Simulation summary

Q: What does DFT-PBEsol give for the (010) Ag2SiTe3 surface [#9] (19.9 Å thin film)?
A: The electron affinity is 4.68 eV.